Computed values

## tetragonal HfTi₂N₃ (space group I4/mmm), +2.4% biaxial strain in the (100) plane, other dimensions held
PBE results
density of states within about 0.2 eV of the Fermi energy: 0.403 states/eV per atom
strain energy per atom: 21.60 meV per atom
average in-plane normal stress (+ tensile, − compressive): 13.20 GPa

## cubic Hf₄CN₃ (space group Pm-3m)
r²SCAN+rVV10 results
density of states within about 0.2 eV of the Fermi energy: 0.257 states/eV per atom